Simulation summary

r2SCAN+rVV10 gives KZnUTe3 (P21/m) a magnetisation of 0.17 T.
r²SCAN gives CaPdAu (Imma) a colour CIELAB (L*) of 83, a colour CIELAB (a*) of 3, a colour CIELAB (b*) of 4 and a colour CIELAB (C*) of 6.